DFT results

r2SCAN gives Au3Bi2 (space group P-3m1) a density of states within about 0.2 eV of the Fermi level of 0.482 states/eV per atom.

SevenNet-0 (machine-learned potential) gives Rb2ZnSeSO6 (space group R-3m) an energy of formation of -1.44 eV/atom.

PBE predicts that AgZn intermetallic (space group Pm-3m, cubic) (on the lattice of CuZn) has a mean distance to the nearest neighbour of 2.571 Å and a mean distance from the Ag site to its 8 nearest neighbours of 2.571 Å.

rSCAN predicts that an atomically thin sheet of ScSbS3 (remark: doubtful: it includes the strain energy of another functional's geometry) has an energy of formation of -1.16 eV/atom.

MACE-MPA-0+D3(BJ) (machine-learned potential) predicts that Cu2GaTlS4 (space group I-4) has a lowest optical phonon at the zone centre (negative if imaginary) of 65.67 cm⁻¹.

PBEsol gives Sn3SSe2 (space group P-3m1, trigonal) (at 4.5 GPa) a lattice constant a of 4.066 Å, a lattice constant c of 9.908 Å, a density of 6.392 g/cm³, a mean distance to the nearest neighbour of 2.856 Å, a shortest distance from Se to its first shell of neighbours of 2.897 Å and a longest distance from Se to its first shell of neighbours of 2.901 Å.

PBE gives calcium metagermanate perovskite (space group Pnma, orthorhombic) a calculated band gap of 2.59 eV.

MACE-MPA-0 (machine-learned potential) gives H2HfTeO6 (space group R-3, rhombohedral) a volume of 9.4 Å³/atom.

PBE predicts that the gallium aluminum arsenide Ga7AlAs8 (space group Cm, monoclinic) (+2% biaxial strain in the (100) plane, other dimensions held) has a mean distance to the nearest neighbour of 2.513 Å, a shortest distance from Ga to its first shell of neighbours of 2.513 Å and a longest distance from Ga to its first shell of neighbours of 2.538 Å.

LDA gives WAsBr (space group P-6m2, hexagonal) (at 3 GPa) a density of states within about 0.2 eV of the Fermi level of 0.728 states/eV per atom.

PBE gives PdPtSbSn (space group P3m1, trigonal) a density of states within about 0.2 eV of the Fermi level of 0.459 states/eV per atom and a mean Fermi velocity of 6.916 10⁵ m/s.

PET-MAD-S 1.6 (machine-learned potential) gives Pb5STe4 (space group I4/mmm, tetragonal) a volume of 33.5 Å³/atom.